SnGe4 (space group R3m), +0.8% uniaxial strain along [0001] / r²SCAN / frequency of the lowest Γ-point optical mode (negative values denote imaginary frequencies) 39.93 cm⁻¹
HfZrIn (space group P4/nmm, #129), -2.4% biaxial strain in the (110) plane / PET-OMat-S (machine-learned potential) / frequency of the lowest Γ-point optical mode (negative values denote imaginary frequencies) 61.13 cm⁻¹
YScAu2O6 (space group P2/m, #10) / GGA-PBEsol (remark: without LO-TO splitting) / highest-frequency Γ mode without LO–TO splitting 760 cm⁻¹
ScSnIO6 (space group P312, #149) / HISS / conduction-band effective mass 0.84 mₑ
Rh3PtGa2 (space group P2/m, #10) / HSE / computed electronic band gap 0.00 eV
Ir4Tl4AlB (space group C2/m, #12) / HSE / ΔH_f -0.06 eV/atom
PbMoSe4 (space group I41/a) / GW (G0W0@HSE06) / computed electronic band gap 0.88 eV
LaPdCu2 (space group R3m, #160) / PET-OMat-S (machine-learned potential) / elastic constant C44 20.82 GPa / VRH Poisson's ratio 0.347 / aggregate compressional wave velocity V_P 3.799 km/s / aggregate shear-wave velocity V_S 1.839 km/s / Θ_D (elastic) 228.2 K
MgHgTe2 (space group P-4m2) / revPBE0 (remark: doubtful: it includes the strain energy of another functional's geometry) / mixing enthalpy with respect to F-43m HgTe and F-43m MgTe 6.866 meV atom⁻¹
InGa5Sb5As (space group P3m1) / GGA-PBEsol / V/N 28.5 Å3/atom
ordered Mg0.5Hg0.5BeTe2 (space group P-42m, #111) / r²SCAN+D3(BJ) (remark: doubtful) / conduction-band effective mass 0.15 mₑ
K2InH5 (space group P4/mmm, #123) / PBEsol+D3(BJ) / frequency of the lowest Γ-point optical mode (negative values denote imaginary frequencies) 72.42 cm⁻¹